PBEsol gives magnesium aluminum tin oxide (MgAl₂SnO₆) in R3 an elastic modulus C33 of 317.2 GPa, an elastic modulus C44 of 103.6 GPa, a maximum phonon frequency at Γ (simulation cell) of 689.9 cm⁻¹, a Poisson's ratio (Voigt–Reuss–Hill average) of 0.260, a speed of sound (longitudinal, polycrystalline) of 8.299 km s⁻¹ and a transverse acoustic velocity vT in polycrystalline form of 4.727 km s⁻¹.